Calculated properties

| crystal | symmetry | case | functional | net magnetization [μB per atom] |
|---|---|---|---|---|
| Mn2Se4Ti (010) surface | Cm, No. 8 | film thickness 7.0 Å | DFT (r2SCAN) | 1.43 |